DFT results

r²SCAN predicts that Re at a Σ = 13 (510)[001] symmetric tilt GB in body-centred cubic Mo (Γ = 1/0.76 atoms/nm²) (remark: only its sign was checked against measurements) has an effect of solute on work of separation, per solute atom, Rice-Wang (positive = cohesion-enhancing, negative = embrittling), without solute rearrangement to other surface sites of 0.23 eV and a work of separation with solute minus that without, per area (solute not moved to another surface site after cleavage) of 0.05 J/m².
scalar-relativistic Hartree-Fock predicts that a pair of neutral Ba and W atoms in vacuum (state: lowest found, energy reference: free atoms) (remark: not checked against measurements; lacks spin-orbit coupling, which matters here) has a pair potential V(r) at r = 2 Å of 7.133 eV, a pair potential V(r) at r = 2.2 Å of 4.036 eV, a pair potential V(r) at r = 2.4 Å of 2.414 eV and a pair potential V(r) at r = 2.6 Å of 1.240 eV.
r²SCAN with semicore states predicts that a Zn atom (bonded to 4 O at 1.94 to 2.13 Å) in amorphous mixed oxide of indium, gallium and zinc in the atomic proportions 1:1:4 (pristine, quenched model 1) (remark: such values missed their lab check; a learned potential made the glass) has an electric quadrupole interaction constant C_Q(⁶⁷Zn) of 18.7 MHz.
r²SCAN + Boltzmann transport with a constant mean free path predicts that Li4Ba3Sn8 (C2/m) (r2SCAN structure, axes b < c < a) (remark: not checked against measurements) has a three-axis average of the transverse orbital MR at a field-mean free path product of 100 T nm of 2.5 %, a three-axis average of the transverse orbital MR at a field-mean free path product of 1000 T nm of 88 %, an orbital contribution to the longitudinal magnetoresistance at Bλ = 100 T nm, averaged over x, y and z of 1.0 % and an orbital contribution to the longitudinal magnetoresistance at Bλ = 1000 T nm, averaged over x, y and z of 21 %.
RPBE//rev-vdW-DF2 predicts that the reaction Ti(NH2)F2* → Ti(NH)F2* + H* on N/Ti-terminated TiN(100) (remark: this method puts whole depositions too far uphill) has an energy of reaction with all species adsorbed separately of 0.26 eV.
LC-ωPBE-D3(BJ)/SMD//B3LYP-D4 predicts that Si(CH3)(OH)2–OSiH3 + F⁻(aq) (Si–O cleavage, low-k OSG cluster model) (extra explicit waters: 3, etchant: 1 M, mechanism: associative) (remark: this method missed its lab check; the change with temperature is unreliable) has a log10 of the reaction rate per bond in 1/s from the Eyring equation at 80 °C with 1 M etchant of 0.0.
PBEsol on rescaled r²SCAN geometries (VASP) predicts that Se on P's site at the coherent twin boundary on (111) in GaP (F-43m) (a rotation twin, charge +1) (remark: not checked against measurements; uncertain by about 0.005 eV from the potential step across the fault) has a dopant segregation energy at the site closest to the fault plane, taken from the side of the polar fault with the lower dopant energy, negative values meaning segregation is favored of -0.024 eV.
optB88-vdW//rev-vdW-DF2 gives CCCCC* → CCCC* + C* on Al-terminated RuAl(100) (remark: the same calculation in rev-vdW-DF2 missed its lab check; a much lower path may exist) an activation barrier relative to the adsorbed reactant of 2.04 eV.
HSE gives the O-site N dopant in amorphous InGaZnO (In/Ga/Zn = 5/1/3) (Fermi level at E_c, μ referenced to ½E[N2] and ½E[O2]) (remark: a learned potential made the glass; not checked against measurements, and a related check on crystals missed) a standard deviation of the defect formation energy across sites (q = +1) of 0.37 eV and a standard deviation of the defect formation energy across sites (q = -1) of 0.41 eV.
r²SCAN predicts that a Zn atom (bonded to 4 O; 3.94 Å from the defect) at an O vacancy (charge 0; the missing O was bonded to 1 In, 2 Ga and 1 Zn; nearest metals In at 1.2 Å, Ga at 1.7 Å, Ga at 2.3 Å, Zn at 2.6 Å and In at 3.6 Å) in a-InGaZnO4 cooled at a rate of 270 × 10¹² K/s (remark: not checked against measurements; a learned potential made the glass; with the core hole its sign may differ) has an initial-state contribution to the Zn 1s binding energy shift from the average over Zn atoms in the defect-free film of -0.15 eV and an initial-state contribution to the Zn 1s binding energy shift, referenced to the same atom with no defect present of 0.20 eV.
r²SCAN gives vanadium replacing indium in bixbyite indium sesquioxide (In site type: 6 × O at mean 2.19 Å, spin polarization 1 μB at q = +1 and 2 μB at q = 0) (remark: one charge would lose its carrier to a band; from an extrapolated curve; such barriers missed their lab check, and real ones can be far lower) a Marcus electron-capture barrier, q = +1 of 0.37 eV.
r²SCAN+rVV10 predicts that monoclinic (P21/c) HfO2 with Sn on 3.12% of the cation sites (stress-free, one quasi-random Hf31SnO64 cell) has a density (ρ) of 10.111 g/cc and an effective polar optical phonon frequency of 346 cm⁻¹.